When RbTh2(PO4)3 (C2/c, monoclinic) is calculated with DFT-HSE06, the calculated lowest direct bandgap is 7.00 eV, the calculated E_gap with SO coupling is 7.01 eV and the calculated E_g^dir (with SOC) is 7.01 eV.
We ran DFT-r2SCAN on CoPaON (P4/mmm, tetragonal) and found that its imaginary dielectric function ε_2 (interband only) at 0.5 eV is 3.7, its imaginary dielectric function ε_2 (interband only) at 0.75 eV is 4.7, its imaginary dielectric function ε_2 (interband only) at 1 eV is 4.5, its imaginary dielectric function ε_2 (interband only) at 1.25 eV is 4.0, its imaginary dielectric function ε_2 (interband only) at 1.5 eV is 4.0 and its imaginary dielectric function ε_2 (interband only) at 2 eV is 6.0.
When YAg2Al2 (I4/mmm, tetragonal) is calculated with DFT-r2SCAN, the average Bader charge of Y is 1.69 e, the average Bader charge of Ag is -1.38 e and the average Bader charge of Al is 0.53 e.
When HfFeGa5 (P4/mmm, tetragonal) is calculated with r2SCAN + spin-orbit coupling, the Fe orbital moment for magnetization along the c axis is 0.057 μB and the μ_orb of Fe (spins ∥ a) is 0.075 μB.
We ran DFT-r2SCAN on Zr3Pd3Sb4 (I-43d, cubic) and found that its mean atoms-in-molecules (AIM) basin volume for Zr is 15.4 Å3, its mean atoms-in-molecules (AIM) basin volume for Pd is 20.4 Å3 and its mean atoms-in-molecules (AIM) basin volume for Sb is 25.4 Å3.
When KLiHfCl6 (P-31c, trigonal) is calculated with r2SCAN+rVV10, the NN Hf–Cl separation is 2.45 Å, the NN Li–Cl separation is 2.55 Å and the NN K–Cl separation is 3.07 Å.
We ran r2SCAN+U+rVV10 shifted to the HSE06 gap on RbTlCoBr4 (P2_1/m, monoclinic) and found that its long-wavelength index of refraction is 1.87, its electronic contribution to the dielectric constant is 3.51, its 589 nm refractive index is 1.92, its Δn(λ → ∞) is 0.036, its refractive-index anisotropy at 589 nm is 0.039 and its Abbe value is 24.
We ran DFT-r2SCAN on PtZnGa (P4/nmm, tetragonal) and found that its NN Pt–Ga separation is 2.53 Å and its NN Pt–Zn separation is 2.60 Å.
When Ca2PbCuF8 (P-1, triclinic) is calculated with r2SCAN+U, the energy above the hull (EAH) is 64 meV per atom, the volumetric mass density is 4.93 g cm⁻³ and the formation energy E_f calculated with spin–orbit coupling (SOC) is -3.157 eV atom⁻¹.
When BaPtBiSb (Cmcm, orthorhombic) is calculated with r2SCAN+rVV10, the elastic shear modulus is 24.0 GPa, the elastic modulus (E) is 63.9 GPa, the ν is 0.33, the volumetric mass density is 9.45 g cm⁻³, the bulk modulus under hydrostatic loading is 62.1 GPa and the Ranganathan–Ostoja-Starzewski anisotropy index is 0.16.
When Mg4SnGe (P4/mmm) is calculated with DFT-r2SCAN, the formation energy per atom is -0.29 eV atom⁻¹.
We ran r2SCAN+rVV10 on Cs2TlIrBr6 (Fm-3m, cubic) and found that its average Bader charge of Cs is 0.86 e, its average Bader charge of Tl is 0.72 e, its average Bader charge of Ir is 0.68 e and its average Bader charge of Br is -0.52 e.
When BaAg(SO4)2 (P-1, triclinic) is calculated with DFT-HSE06, the calculated band gap is 2.12 eV.
We ran r2SCAN+rVV10 on OsO2F3 (Pc, monoclinic) and found that its electron effective mass at 30° from the normal to the bc plane is 14 m₀, its conduction-band effective mass along b is 26 m₀ and its effective mass of electrons at an angle of 8° to [10−1] is 29 m₀.
When PtGeS3 (C2/m) is calculated with r2SCAN+rVV10, the Pugh's ratio B/G is 2.06, the longitudinal sound velocity is 3.03 km s⁻¹, the transverse elastic wave velocity v_t is 1.64 km s⁻¹, the Debye sound velocity v_D is 1.83 km s⁻¹, the Debye temperature θ_D is 196 K and the theoretical minimum κ_L is 0.45 W/mK.
When KNaVSe3 (C2/c, monoclinic) is calculated with r2SCAN+rVV10, the NN V–Se separation is 2.28 Å, the NN Na–Se separation is 2.80 Å and the NN K–Se separation is 3.41 Å.
When the 237Np Mössbauer spectrum of NpTe2Br2 (C2/m) is calculated with r2SCAN+rVV10, the isomer shift at Np nuclei (NpAl2 standard) is 19 mm/s.
When SrAu3Al3 (P2_1/m, monoclinic) is calculated with DFT-r2SCAN, the real part of the dielectric function at 633 nm is -8.5 and the dielectric loss factor ε″ at 633 nm wavelength is 13.
When Y2Ru3Al (R-3m, rhombohedral) is calculated with DFT-r2SCAN, the formation energy per atom is -0.47 eV atom⁻¹.
When ordered Mg1.5Zn0.5Au (Cmmm, orthorhombic) is calculated with DFT-r2SCAN, the calculated E_gap with SO coupling is 0.00 eV.
We ran DFT-r2SCAN on Ag2F5 (P-1, triclinic) and found that its mean atoms-in-molecules (AIM) basin volume for Ag is 14.6 Å3 and its mean atoms-in-molecules (AIM) basin volume for F is 13.7 Å3.
We ran DFT-r2SCAN on Sc4InC2As (P-6m2, hexagonal) and found that its L* is 76, its CIELAB a* is 0.00, its color parameter b* is 7 and its chroma C* is 7.
When RbNiAsF6 (P3, trigonal) is calculated with r2SCAN+U, the formation energy per atom is -2.36 eV atom⁻¹.
When Ba6P2NF3 (C2/m, monoclinic) is calculated with r2SCAN+rVV10, the stiffness matrix element C11 is 81.7 GPa, the stiffness matrix element C12 is 22.0 GPa, the stiffness matrix element C13 is 28.0 GPa, the stiffness matrix element C22 is 40.0 GPa, the stiffness matrix element C23 is 13.6 GPa and the stiffness matrix element C33 is 36.7 GPa.